Simulation summary

## defect-pyrochlore-structured AgTaO3, sp. gr. F-43m, zero applied stress
r²SCAN+rVV10 results
remark: not checked against measurements; the defect-pyrochlore cell's phonons weren't tested
mean bond length of Ag: 2.640 Å
effective coordination number of Ag: 5.8
mean bond length of Ta: 1.970 Å
effective coordination number of Ta: 6